Simulation summary

| formula | symmetry | method | result | observed |
|---|---|---|---|---|
| ScPO4 | No. 82 | DFT-PBEsol | density 1.787 g/cm³; mean distance to the nearest neighbour 1.606 Å; lattice constant a 5.684 Å; lattice constant c 8.048 Å; mean distance from the Sc site to its 4 nearest neighbours 1.948 Å | ScPO4 (pretulite, I41/amd): density 3.71 g/cm³ (calculated from X-ray cell) |
| rutile-type TaO2 | - | DFT (LDA) | density 10.26 g/cm³; mean distance to the nearest neighbour 1.999 Å; lattice constant a 4.919 Å; lattice constant c 2.848 Å; mean distance from the Ta site to its 6 nearest neighbours 2.035 Å | density 10 g/cm³ (tetragonal, 298 K), a = 4.709, c = 3.065 Å (tetragonal) |